crystal	theory	result
a Σ5(310) grain boundary in Cu with S for its roomy atom and its tight atom taken out	PET-MAD (a learned potential)	per-defect segregation energy -1.12 eV; E<sub>GB</sub> 0.115 J m⁻²; GB expansion e<sub>GB</sub> 0.938 Å
Σ27(115) grain boundary in Cu with C at interstitial site 1 in a 2-fold supercell	DFT-r2SCAN	per-defect segregation energy -0.967 eV; E<sub>GB</sub> 0.338 J m⁻²; GB expansion e<sub>GB</sub> 0.292 Å; specific resistance 0.3921 fΩ m²